First-principles data

When the (10-10) face of WTiC2 (R-3m) (3.5 Å slab) is calculated with LDA, the density of electronic states g(E) within roughly 0.2 eV on either side of the Fermi level is 0.554 states/eV per atom. We ran LDA on the (110) surface of Nb2TaCN2 (I4mm) (6.6 Å film) and found that its density of electronic states g(E) within roughly 0.2 eV on either side of the Fermi level is 0.522 states/eV per atom. When the (100) face of WIrO4 (Cmmm) (6.6 Å slab) is calculated with PBE, the density of electronic states g(E) within roughly 0.2 eV on either side of the Fermi level is 0.552 states/eV per atom. We ran PBEsol on TlSe-type InTlTe2 (I4/mcm) (remark: doubtful: the cell's symmetry or starting geometry may have kept it from a lower structure) and found that its density of electronic states g(E) within roughly 0.2 eV on either side of the Fermi level is 0.343 states/eV per atom. When CdZnPF (P-6m2) is calculated with LDA, the density of electronic states g(E) within roughly 0.2 eV on either side of the Fermi level is 0.095 states/eV per atom. We ran LDA on the (100) face of ZrTiSi2 (Pmn2_1) (7.4 Å slab) and found that its density of electronic states g(E) within roughly 0.2 eV on either side of the Fermi level is 0.615 states/eV per atom. When a sheet of Td-WTe2 (layer number N = 1) is calculated with LDA, the density of electronic states g(E) within roughly 0.2 eV on either side of the Fermi level is 0.173 states/eV per atom. When the (001) surface of Ni3Ga2Sn2 (C2/m) (14.7 Å film) is calculated with LDA, the density of electronic states g(E) within roughly 0.2 eV on either side of the Fermi level is 0.407 states/eV per atom. We ran r²SCAN+rVV10 on TaAg (P4/nmm) and found that its density of electronic states g(E) within roughly 0.2 eV on either side of the Fermi level is 0.775 states/eV per atom and its mean Fermi speed is 4.424 10⁵ m/s. When a (001) film of TiSi2 (roughly 9 Å in thickness, outermost Ti sites occupied by Hf) is calculated with PBE, the density of electronic states g(E) within roughly 0.2 eV on either side of the Fermi level is 0.586 states/eV per atom. When the (110) face of monoclinic CoGe (3.6 Å slab) is calculated with RPBE, the density of electronic states g(E) within roughly 0.2 eV on either side of the Fermi level is 0.934 states/eV per atom. When AgAl (P-6m2) is calculated with PBEsol, the density of electronic states g(E) within roughly 0.2 eV on either side of the Fermi level is 0.247 states/eV per atom and the mean Fermi speed is 10.16 10⁵ m/s. When the (11-20) face of Ru2NiCu (R-3m) (6.5 Å slab) is calculated with PBE, the density of electronic states g(E) within roughly 0.2 eV on either side of the Fermi level is 1.416 states/eV per atom. When the (111) face of L12 AlFe3 (Pm-3m) (10.4 Å slab) is calculated with r²SCAN+rVV10, the density of electronic states g(E) within roughly 0.2 eV on either side of the Fermi level is 0.584 states/eV per atom, the spin polarization around the Fermi energy is -66.82 % and the max. atomic spin moment ms is 2.703 Bohr magnetons. When the (110) face of Ti2Ag (I4/mmm) (8.1 Å slab) is calculated with LDA (VWN), the density of electronic states g(E) within roughly 0.2 eV on either side of the Fermi level is 1.448 states/eV per atom. When the (311) surface of LiCd (Fd-3m) (7.8 Å film) is calculated with LDA, the density of electronic states g(E) within roughly 0.2 eV on either side of the Fermi level is 0.372 states/eV per atom.